gaseous AlMeF2, name: difluoro(methyl)aluminium by ωB97X-D3(BJ) → zero-point energy 1.118 eV, lowest harmonic wavenumber 86 cm-1, highest harmonic wavenumber 3157 cm-1
bare Ru(0001) surface, reaction Hf(MeCp)2Me(OMe) → Hf(MeCp)2(OMe)* + Me* (Hf(MeCp)2Me(OMe) = methoxo(methyl)bis(methylcyclopentadienyl)hafnium) at a full inhibitor layer of 3-hexyne (bound by hexyne → C6H9* + ½ H2; 3.2 per nm²), less one molecule per cell,, 1.57 nm² cell by rev-vdW-DF2//r²SCAN+rVV10 (remark: not checked against measurements; an unconfirmed saddle) → transition-state energy (relative to the separated reactants) 1.22 eV, activation barrier (from the adsorbed state) 1.73 eV, shift of the transition-state energy by the inhibitor (inhibited less uninhibited surface, each at its best site) 2.42 eV